α-cristobalite SiO2(101) with 4.9 single silanols per nm², band of the bend of CH bonded to two C and Ru (mixed with the C-C stretch of CH3 bonded to C; C-C stretch of CH2 bonded to C and Ru; the higher in wavenumber of 2 such; one mode per cell) at the reacting site after the step O-H* + Ru(EtCp)(dmpd) → O-Ru(dmpd)* + EtCpH (dmpd = 2,4-dimethylpentadienyl), 1.6 nm² cell; GGA-PBEsol (remark: not checked against measurements; the product may have lower forms); out-of-plane IR intensity per cell: 0.0 km/mol
amorphous InGaZnO4 surface with 6.9 OH groups per nm², band of the bend of OH bonded to Ga and In (the lower in wavenumber of 2 such; one mode per cell) at the reacting site after the step O-H* + SiH3(NiPr2) → O-SiH3* + HNiPr2, computational cell 1.2 nm² in area; GGA-PBEsol (remark: not checked against measurements; one small patch, and a learned potential made the glass; the product may have lower forms; less sure, as it couples to atoms that were held); out-of-plane IR intensity per cell: 11 km/mol
Si(100)-(2×1), with one H on each dimer atom, band of the rock of CH3 bonded to C (mixed with the C-C stretch of CH3 bonded to C; rock of CH3 bonded to N; the lower in wavenumber of 2 such; 3 modes per cell) at the reacting site after the step Si-H* + Hf(NEtMe)4 → Si-Hf(NEtMe)3* + HNEtMe, 1.2 nm² cell; GGA-PBEsol (remark: not checked against measurements; the product may have lower forms); out-of-plane IR intensity per cell: 0.7 km/mol
NH2/NH-terminated β-Si3N4(0001) (6.0 NH2 nm⁻², 6.0 NH nm⁻²), band of the rock of NH2 bonded to Si (one mode per cell) at the reacting site before the step N-MoCl4* + NH3 → N-MoCl3(NH2)* + HCl (earlier: MoCl5 binds at N-H and loses Cl as HCl; one surface proton had also moved), computational cell 1.5 nm² in area; r²SCAN+rVV10 (remark: not checked against measurements); out-of-plane IR intensity per cell: 7.1 km/mol
uncovered (0001) face of ruthenium, band of the C-O stretch of CO bonded to Ru (one mode per cell) at the reacting site after the step Ni(CO)4 → Ni(CO)3* + CO*, computational cell 1.0 nm² in area; r²SCAN+rVV10 (remark: not checked against measurements; the product may have lower forms); out-of-plane IR intensity per cell: 100 km/mol
bare (110) surface of GaAs, band of the rock of CH3 bonded to Si (mixed with the antisymmetric Si-C stretch of CH3 bonded to Si; the 3rd highest in wavenumber of 3 such; 3 modes per cell) at the reacting site after the step SiMe3(NMe2) → SiMe3* + NMe2*, computational cell 1.4 nm² in area; rev-vdW-DF2 (remark: not checked against measurements; the product may have lower forms); out-of-plane IR intensity per cell: 0.5 km/mol
hydroxylated α-Al2O3(1-102) (4.1 terminal OH/nm², 4.1 bridging OH/nm²), band of the antisymmetric C-H stretch of CH3 bonded to Si (6 modes per cell) at the reacting site after the step O-H* + SiMe3(NMe2) → O-SiMe3* + HNMe2, computational cell 1.2 nm² in area; GGA-PBEsol (remark: not checked against measurements; the product may have lower forms); out-of-plane IR intensity per cell: 12 km/mol